DFT results

gas-phase silyl-transfer TS leading from the reactants ZrF4 and SiHCl3 to the products Zr(SiCl3)F3 and HF, singlet channel, step 1 out of 2; ωB97X-D3(BJ); H-F bond distance (bond that forms during the reaction): 1.08 Å; Mayer bond order of the new H–F bond made by the reaction: 0.57
entrance-channel complex of the gas-phase InF3 + CH3SH → In(CH3S)F2 + HF protolysis, spin singlet; ωB97X-D3(BJ); H-F bond distance (bond that forms during the reaction): 3.11 Å; Mayer bond order of the new H–F bond made by the reaction: 0.00
product-side complex in the gas-phase protolytic ligand exchange PtF6 + PH3 → Pt(PH2)F5 + HF, triplet spin state; ωB97X-D3(BJ); H-F bond distance (bond that forms during the reaction): 0.96 Å; Mayer bond order of the new H–F bond made by the reaction: 0.87
saddle point for the gas-phase OsO4 + HF → OsO3(OH)F addition, singlet-state reaction; ωB97X-D3(BJ); breaking H–F bond length: 1.27 Å; Mayer bond order of the breaking H–F bond: 0.35; bond-forming Os···F distance: 2.19 Å; MBO of the forming Os–F bond: 0.41; bond-forming H···O distance: 1.13 Å; MBO of the forming H–O bond: 0.59